fluorite-type BaBr2 in Fm-3m, cubic
functional: PBE
softest optical mode frequency at q = 0 (negative if unstable): 86.08 cm-1
average high-frequency dielectric constant: 3.231
directionally averaged long-wavelength refractive index: 1.798
birefringence (ne − no): 0.000
observed: BaBr2 (orthorhombic, Pnma): refractive index 1.75 (at 589 nm)

Hf4S7Se in R3m, rhombohedral
functional: PET-OMAD-S (machine-learned potential)
softest optical mode frequency at q = 0 (negative if unstable): 48.19 cm-1

zinc blende CdO, -0.75% biaxial strain in the (001) plane
functional: LDA
softest optical mode frequency at q = 0 (negative if unstable): 351.4 cm-1

WVS4, nanosheet
functional: SevenNet-0 (machine-learned potential)
softest optical mode frequency at q = 0 (negative if unstable): 108.7 cm-1

Ac2ZnPb in Fm-3m, cubic
functional: PET-OMat-S (machine-learned potential)
softest optical mode frequency at q = 0 (negative if unstable): 67.79 cm-1

Hg3SSe2 in P-3m1, trigonal
functional: PET-MAD-S 1.6 (machine-learned potential)
softest optical mode frequency at q = 0 (negative if unstable): -106.4 cm-1

orthorhombic SiSe2
functional: rev-vdW-DF2
softest optical mode frequency at q = 0 (negative if unstable): 54.07 cm-1

BaCuSeF in P4/nmm, tetragonal
functional: PBEsol
softest optical mode frequency at q = 0 (negative if unstable): 24.51 cm-1
average high-frequency dielectric constant: 6.271
directionally averaged long-wavelength refractive index: 2.504

Cd4Zn2S5Te in P3m1, trigonal
functional: PBE
softest optical mode frequency at q = 0 (negative if unstable): 25.14 cm-1

Ga3PAsSb in Cm, monoclinic
functional: PBEsol
softest optical mode frequency at q = 0 (negative if unstable): 60.55 cm-1

GaAl6SbAs6 in Cm, monoclinic
functional: PET-MAD-S 1.6 (machine-learned potential)
softest optical mode frequency at q = 0 (negative if unstable): 60.37 cm-1

Hg2SeS in P-4m2
functional: LDA
softest optical mode frequency at q = 0 (negative if unstable): 20.15 cm-1

AlBN2 in R3m, rhombohedral, +1% biaxial strain in the (0001) plane
functional: PET-OMat-S (machine-learned potential)
softest optical mode frequency at q = 0 (negative if unstable): 308.2 cm-1

AgCo2Al3 in P2/m
functional: PET-OMat-S (machine-learned potential)
softest optical mode frequency at q = 0 (negative if unstable): 97.38 cm-1

SnSi2Ge3 in Imm2, -1.2% biaxial strain in the (001) plane
functional: PBEsol
softest optical mode frequency at q = 0 (negative if unstable): 58.68 cm-1

SbAlNP in R3m
functional: PET-OMAD-S (machine-learned potential)
softest optical mode frequency at q = 0 (negative if unstable): 74.08 cm-1

cubic perovskite SrNbO3 in Pm-3m, -1.5% uniaxial strain along [110], other dimensions held
functional: PET-OMAD-S (machine-learned potential)
softest optical mode frequency at q = 0 (negative if unstable): 77.78 cm-1

B1 ZnO, +1% biaxial strain in the (001) plane, other dimensions held
functional: LDA
softest optical mode frequency at q = 0 (negative if unstable): 211.9 cm-1

ScPb2NbO6 in Amm2
functional: PBEsol
softest optical mode frequency at q = 0 (negative if unstable): 45.74 cm-1
average high-frequency dielectric constant: 6.303
directionally averaged long-wavelength refractive index: 2.510

Mg2Sn2SiO8 in C2/m, monoclinic
functional: MACE-MPA-0 (machine-learned potential)
softest optical mode frequency at q = 0 (negative if unstable): -163.6 cm-1

NbSe2, nanosheet, +0.5% uniaxial strain in its plane, at right angles to a shortest lattice vector
functional: MACE-MPA-0 (machine-learned potential)
softest optical mode frequency at q = 0 (negative if unstable): 111.3 cm-1

ScNbCl8 in P2, monoclinic
functional: SevenNet-l3i5+D3(BJ) (machine-learned potential)
softest optical mode frequency at q = 0 (negative if unstable): 42.64 cm-1

alpha-Si3N4 in P31c
functional: PET-OMat-S (machine-learned potential)
softest optical mode frequency at q = 0 (negative if unstable): 130.8 cm-1

BiBr in C2/m, monoclinic
functional: r2SCAN+D3(BJ)
softest optical mode frequency at q = 0 (negative if unstable): 24.86 cm-1

NbMo3 in Pm-3n, cubic
functional: MACE-MPA-0 (machine-learned potential)
softest optical mode frequency at q = 0 (negative if unstable): 68.30 cm-1

cubic Li3Bi in Fm-3m, +1.2% biaxial strain in the (001) plane
functional: PBE
softest optical mode frequency at q = 0 (negative if unstable): 152.0 cm-1

Na2SnTeO6 in R-3, rhombohedral
functional: PET-OMat-S+D3(BJ) (machine-learned potential)
softest optical mode frequency at q = 0 (negative if unstable): 65.74 cm-1

LaNaTi2O6 in P4/mmm, tetragonal
functional: PBE
softest optical mode frequency at q = 0 (negative if unstable): -76.60 cm-1

WSO6 in P4mm, tetragonal
functional: SevenNet-0 (machine-learned potential)
softest optical mode frequency at q = 0 (negative if unstable): -217.6 cm-1

AuSbSeTe in P3m1, trigonal, on the lattice of AgSbSeTe
functional: PBE
softest optical mode frequency at q = 0 (negative if unstable): 24.59 cm-1

NbAl5 in P6_322, hexagonal
functional: PET-MAD-S 1.6 (machine-learned potential)
softest optical mode frequency at q = 0 (negative if unstable): 123.2 cm-1

PtCo3Si4 in R3
functional: GFN1-xTB (tight binding)
softest optical mode frequency at q = 0 (negative if unstable): 92.55 cm-1